{"formula": "rocksalt magnesia", "case": "V_Mg, defect charge +2, spin quantum number 2, local symmetry approx. D4h", "xc": "DFT-HSE06", "remark": "HSE06, which gave the structure, may spread the hole too far", "net spin on all the Mg atoms [electrons]": -0.07, "net spin on all the O atoms [electrons]": 4.08}
{"formula": "alpha-quartz silicon dioxide", "case": "Mg_Si–N_O, net charge +1, spin quantum number 1, approx. C1 local symmetry", "xc": "DD-PBE0 on HSE06 geometries", "net spin on all the Mg atoms [electrons]": 0.00, "net spin on all the N atoms [electrons]": 1.42, "net spin on all the O atoms [electrons]": 0.52, "net spin on all the Si atoms [electrons]": 0.06}